DFT results

Compound & Space group & System & Functional & Result \\
\hline
Pd$_{3}$As & I$\bar{4}$, No. 82 & +2% (001) biaxial strain & PET-MAD-S 1.6 (machine-learned potential) & strain-induced change in total energy 3.801 meV per atom; mean biaxial stress (tension positive) 1.950 GPa \\
CoCuIn & P3m1 & -0.5% biaxial strain in the (0001) plane & MACE-MPA-0 (machine-learned potential) & strain-induced change in total energy 0.603 meV per atom; mean biaxial stress (tension positive) -1.353 GPa \\
TiMoS4 & P-6m2 & +2.25% shear strain between [11-20] and [1-100] & r²SCAN+D3(BJ) & strain-induced change in total energy 1.880 meV per atom; shearing stress (τ) 1.486 GPa \\
ordered Hf$_{0.5}$Ti$_{0.5}$O$_{2}$ & C2, No. 5 & +2% (001) biaxial strain & PET-OMat-S (machine-learned potential) & strain-induced change in total energy 7.083 meV per atom; mean biaxial stress (tension positive) 4.195 GPa \\
WBi$_{2}$O$_{6}$ & Cmce, No. 64 & +1% uniaxial deformation along [001] & DFT-PBEsol & strain-induced change in total energy 0.806 meV per atom; uniaxial stress (tension positive) 2.041 GPa \\
Co$_{3}$Pd$_{2}$ & R$\bar{3}$m, No. 166 & +0.8% (001) biaxial strain & PET-OMat-S (machine-learned potential) & strain-induced change in total energy 1.886 meV per atom; mean biaxial stress (tension positive) 2.881 GPa \\
Bi$_{3}$In$_{2}$Ag$_{2}$Au$_{3}$ & C2/m, No. 12 & applied [100]–[010] shear of +3% & DFT-PBEsol & strain-induced change in total energy 1.415 meV per atom; shearing stress (τ) 0.565 GPa \\
Ti$_{3}$C$_{2}$Si MAX phase & - & +1% uniaxial deformation along [1$\bar{1}$00] & PET-OMat-S (machine-learned potential) & strain-induced change in total energy 1.097 meV per atom; uniaxial stress (tension positive) 2.863 GPa \\